Calculated properties

- Cu at the Σ3 (112)[1-10] symmetric tilt grain boundary in bcc Ta, most stable site, one solute atom per 0.80 nm²: r2SCAN meta-GGA r_min(Cu–Ta) measured from the solute 2.75 angstrom, Bader charge of solute Cu -0.81 e, atomic volume of the Cu solute (Voronoi) 17.5 Å^3